Li2PdBr6 (space group P-31m), neutral Li-on-Br antisite, 27-atom cell; GW (G0W0@r2SCAN); calculated occupied-unoccupied gap: 1.715 eV
alpha-SrSiO3 (space group C2/c), Sb substituting for Si (site 2 of 2), 1 in 6; HSE06; calculated occupied-unoccupied gap: 2.120 eV; net spin magnetization integrated over the cell: 1 Bohr magnetons; highest spin magnetic moment among all atomic sites: 0.282 Bohr magnetons
Y2CoS2Te2O14 (space group P-1), Hf substituting for Y, 1 in 4; HSE06; calculated occupied-unoccupied gap: 2.461 eV; net spin magnetization integrated over the cell: 5 Bohr magnetons; highest spin magnetic moment among all atomic sites: 2.688 Bohr magnetons
trigonal ordered In0.75Ga0.25As (space group P3m1); PBEsol; calculated occupied-unoccupied gap: 0.000 eV
monoclinic Mo4S5SeTe2 (space group Pm), neutral vacancy on the sulfur sublattice (V_S) (site 2 of 5), periodic cell with 24 atoms; r2SCAN+D3(BJ); calculated occupied-unoccupied gap: 0.074 eV
β-GaS, iron on the gallium site (Fe_Ga), site fraction 1/16; RS-DDH; calculated occupied-unoccupied gap: 1.188 eV; net spin magnetization integrated over the cell: 5 Bohr magnetons; highest spin magnetic moment among all atomic sites: 3.708 Bohr magnetons
rhombohedral Sn4S3Se4Te (space group R3m), neutral interstitial selenium (Se_i), periodic cell with 24 atoms; PBEsol+D3(BJ); calculated occupied-unoccupied gap: 0.000 eV
rhombohedral AgNCO (space group R-3), neutral vacancy on the carbon sublattice (V_C), periodic cell with 24 atoms; PBEsol; calculated occupied-unoccupied gap: 0.911 eV